Computed values

One impact of a neutral 50 eV Ar atom on amorphous SiO₂ with 1.4 free OH groups per nm² (incident along the normal, aimed at a point 0.1 Å from the highest Si atom, on a line that passes 1.28 Å from O at the top and 1.96 Å from H 0.1 Å above the top, slab at 0 K, depths below the host's highest atom, negative above it) was studied in r2SCAN molecular dynamics (remark: one trajectory, not a mean; a learned potential made the glass), where its kinetic energy of the projectile (at 32.6 fs) equals 1.94 eV, its kinetic energy of the projectile (at 49.2 fs) equals 3.30 eV, its kinetic energy of the projectile (at 64.8 fs) equals 3.47 eV and its kinetic energy of the projectile (at 79.8 fs) equals 3.49 eV.
Within RPBE, a single W adatom on Ru(0001) with Ti in a quarter of its top layer (remark: the same calculation in r2SCAN+rVV10 missed its lab check on metal adatoms; the added element's arrangement is assumed) is found to have an adsorption energy from the free atom (negative if bound) of -6.817 eV.
Within r2SCAN, a Zn atom (bonded to 4 O; 3.55 Å from the defect) at an O vacancy holding two H (charge 0; as two H on metals; the missing O was bonded to 4 In; nearest metals In at 2.1 Å, In at 2.2 Å, In at 2.5 Å, In at 2.5 Å and Ga at 3.6 Å) in a-In–Ga–Zn–O with cation ratio In:Ga:Zn = 3:1:2 (remark: not checked against measurements; a learned potential made the glass; with the core hole its sign may differ) is found to have an initial-state Zn 1s binding-energy shift (relative to its element's mean in the defect-free film) of -0.31 eV and an initial-state Zn 1s binding-energy shift (relative to the same atom without the defect) of 0.06 eV.
Within PBEsol on HSE06 geometries, the V_Al-N_O associate in theta-aluminium oxide (charge 0, spin 1, on the Al site with 4 O at a mean 1.77 Å and the O site with 3 Al at a mean 1.83 Å, about Cs symmetry, nucleus: O with 4 Al at 1.84 to 1.99 Å, 2.55 Å from the atom with the most spin, mean of 2 alike) is found to have an isotropic ¹⁷O hyperfine coupling a of -4.40 MHz, an axial ¹⁷O hyperfine coupling b (A∥ = a + 2b) of -1.99 MHz, a quadrupole coupling eQVzz/h of ¹⁷O of -0.91 MHz and a net spin on the atom (in its Voronoi cell) of 0.023 electrons.
Within r2SCAN, a Ti atom (bonded to 1 C at 2.12 Å, 4 Al at 2.80 to 3.05 Å and 4 Ti at 2.90 to 2.93 Å; 2.1 Å from the defect's centre; 4.1 Å into the electrode from the electrode's outer plane) at a C vacancy (2.0 Å into the electrode from the electrode's outer plane) in a stack of amorphous HfO₂ capacitor with Ti₃AlC(001) electrodes (remark: one small model of the interface; the stack's own moments are left out) is found to have a Bader charge of Ti (ground state) of 0.76 e.
Within r2SCAN, the Y_Al-Li_Al associate in 2H-aluminium nitride (charge -2, atom: Li with 4 N at 1.99 to 2.12 Å, part of the defect) is found to have a Bader charge of Li (ground state) of 0.83 e.
Within PBEsol + Kubo-Greenwood, platinum atoms randomly occupying copper lattice sites in copper (Cu) [Fm3̄m, no. 225] (2.9 defects per 100 lattice sites, static lattice, directionally averaged) (remark: spin-orbit coupling, which is left out, would probably raise it) is found to have a residual resistivity of 4.2 μΩ cm and a residual resistivity per defect concentration of 1.5 μΩ cm per % of sites.
a free-standing (101) film of 6 cation layers cut from polar orthorhombic (Pmn21) HfO2 (indexed on a 3.4 × 5.1 × 3.8 Å cell, with 2 H2O taken up on each face per 26 Å² cell, faces named by its polarization as cut) was studied in r2SCAN+rVV10 (remark: not checked against measurements), where its energy of the crystal that it was cut from relative to the bulk monoclinic (P21/c) phase equals 109.9 meV per cation.
Within rev-vdW-DF2//r2SCAN+rVV10, MoO₂Cl₂ on the (111) face of fluorinated bixbyite In₂O₃ with 10.1 F/nm² (molecularly adsorbed at 0.56 per nm²) (remark: not checked against measurements; one of several forms of this termination; at best metastable, as a reacted form is lower in r2SCAN+rVV10) is found to have an adsorption energy (negative if bound) of -1.19 eV.
The reaction La(tfac)* + F* + Htfac(g) → La(tfac)2* + HF(g) (tfac = trifluoroacetylacetonate) at a top La atom (originally bonded to 9 F) on LaF3(0001) (1.33 nm² cell) was studied in rev-vdW-DF2//r2SCAN+rVV10 (remark: not checked against measurements; a state may be metastable), where its reaction energy of the ligand's uptake equals 0.14 eV.
outward H diffusion at Mo(111) (absorbed H (up to 2.15 Å deep) to adsorbed, each in its lowest-energy site, 1.9 atoms/nm², over-barrier hopping only) was studied in RPBE + harmonic transition-state theory on rescaled rev-vdW-DF2 geometries and vibrations (remark: the same calculation in rev-vdW-DF2 missed its lab check; run without spin, though it may be magnetic), where its log10 of the rate constant in s⁻¹ (200 °C) equals 9.3, its log10 of the rate constant in s⁻¹ (300 °C) equals 10.0 and its log10 of the rate constant in s⁻¹ (400 °C) equals 10.5.
C-on-Si substitution at the tetragonal-MoSi₂(110)/Ti(0001) coincidence interface (solute on the most compressed Si position, 1 solute per 0.71 nm² of interface area, 4:9 surface unit-cell matching, 0.1° relative rotation, Ti strains 2.8% and 2.5%) was studied in r2SCAN (remark: not checked against measurements; an idealized interface, with no sites tried inside the Ti; a lower structure may exist; a lower, rearranged form isn't counted), where its segregation energy from a substitutional site in bulk MoSi2 (negative if bound) equals -2.17 eV.
Within ωB97M-V/SMD//B3LYP-D4, the cleavage of the Si–O bond by H₃PO₄ in water for the SiF₃-OSiH₃ cluster model of SiO₂ (2 additional explicit water molecules, 1 M etchant, associative mechanism) (remark: this method missed its lab check) is found to have a Gibbs energy barrier at 25 °C (largest rise from the reactants or any minimum reached first) of 49.0 kJ/mol, a log10 of the Eyring rate per bond in s⁻¹ (25 °C, 1 mol/L of etchant) of 4.2 and a log10 of the second-order Eyring rate constant per bond in L mol⁻¹ s⁻¹ (25 °C, dilute limit) of 4.2.
an O vacancy near the interface of amorphous HfO2 on amorphous SiO2 (model 2) (0.3 Å into the amorphous HfO2 from interface 1, total charge 0, reaction: the O vacancy + H2 → 2 H on its cations) was studied in r2SCAN (remark: one path at one site in one model; the H2 is bound to the site; may include a change elsewhere in the stack; the start was held apart, and is no minimum; not checked against measurements), where its reaction energy (final less initial state) equals -1.30 eV.
Within optB86b-vdW on r2SCAN geometries, the Cd_W defect in wolfram (W) [Pm3̄n, no. 223] (most stable of the symmetry-inequivalent sites) (remark: not checked against measurements) is found to have a solution energy (against bulk Cd) of 2.24 eV.
Within HSE06//r2SCAN+rVV10, the clean InP(110) surface after uptake of 0.7 O atoms/nm² (surface unit cell of 1.47 nm²) (remark: r2SCAN+rVV10 missed its lab check on level shifts; this coverage is unstable against its neighbours, or a lower structure was missed) is found to have a highest occupied level of the slab's upper half (relative to vacuum) of -5.79 eV and a lowest unoccupied level of the slab's upper half (relative to vacuum) of -4.07 eV.
Within r2SCAN+rVV10, (Be, Zr)-codoped w-GaN with Be on 16.7% and Zr on 16.7% of cation sites (0 GPa, one Ga₃₂Be₈Zr₈N₄₈ quasirandom supercell, spatially uniform +P to −P switching through P6_3/mmc) (remark: not checked against measurements) is found to have a switching barrier of 291.8 meV per formula unit, an energy of the reversed state relative to the start, with the dopants left in place of -0.8 meV per formula unit and a spontaneous polarization (half the charge switched along c) of 123.4 μC/cm².
The Cd_Ga-B_Ga associate in wurtzite gallium mononitride (charge 0, spin 1/2, about C1 symmetry, nucleus: Ga with 4 N at 1.93 to 2.03 Å, 2.03 Å from the atom with the most spin) was studied in PBEsol on HSE06 geometries, where its quadrupole coupling eQVzz/h of ⁶⁹Ga equals 16.7 MHz and its net spin on the atom (in its Voronoi cell) equals -0.001 electrons.
Within HSE06 on r2SCAN+rVV10 geometries, an anatase TiO₂/SiO₂ (001) superlattice ((m, n) = (2, 1) cation layers, stress σ = 0, space group C2/c) (remark: not checked against measurements) is found to have a computed band gap of 3.70 eV.
Within r2SCAN, the recoil ejection of O from the surface of fluorinated anatase TiO2(001), with 4.7 terminal F per nm² (O bonded to 3 Ti atoms of the slab and 1.90 Å lower than the highest atom, initial velocity along the outward normal, 1.28 nm² supercell, T = 0 K) (remark: not checked against measurements) is found to have a frozen-atom removal energy (to take neutral O far away with every atom frozen) of 8.62 eV.
Within G0W0@ωB97X-D3(BJ)//ωB97X-D3(BJ), gaseous ICl2 (name: iodine dichloride) (remark: not checked against measurements) is found to have a binding energy of occupied level 7 (counted from the highest, with levels of like energy grouped) of 12.7 eV, a binding energy of occupied level 8 (counted from the highest, with levels of like energy grouped) of 13.1 eV, a binding energy of occupied level 9 (counted from the highest, with levels of like energy grouped) of 13.7 eV, a binding energy of occupied level 10 (counted from the highest, with levels of like energy grouped) of 14.8 eV, a binding energy of occupied level 11 (counted from the highest, with levels of like energy grouped) of 15.2 eV and a binding energy of occupied level 12 (counted from the highest, with levels of like energy grouped) of 21.7 eV.
the reaction AlH(CH3)2* → Al(CH3)2* + H* on Al-terminated RuAl(100) precovered with 1.9 tmm per nm² (1.07 nm² cell, tmm: trimethylenemethane) was studied in rev-vdW-DF2 (remark: this method puts whole depositions too far uphill), where its reaction energy (each species adsorbed separately) equals 0.77 eV.
The Ge_Cd defect in zinc-blende cadmium(II) telluride [F4̄3m, no. 216] (minimum-energy configuration at every charge state) was studied in DD-r2SCAN (remark: not checked against measurements), where its transition level above valence band (+1/0) equals 0.86 eV, its pressure coefficient of the transition level's height above the valence band (+1/0) equals 23 meV/GPa and its pressure coefficient of the transition level's depth below the conduction band (+1/0) equals 60 meV/GPa. Measurements on CdTe (F-43m) find a defect level below the conduction band of 0.95 eV (for Ge, deep donor, Cd site).
Within r2SCAN, an O atom (bonded to 3 Ga; 3.14 Å from the defect) at an O vacancy (charge +2; the missing O was bonded to 1 In and 2 Ga; nearest metals Ga at 2.5 Å, In at 2.7 Å, In at 3.4 Å, Ga at 3.6 Å and Ga at 3.7 Å) in non-crystalline In-Ga oxide of metal composition In:Ga = 1:5 (remark: such values missed their lab check; a learned potential made the glass; includes a lasting rearrangement of the glass) is found to have a quadrupole coupling C_Q of ¹⁷O of 6.25 MHz and a field-gradient asymmetry η of 0.14.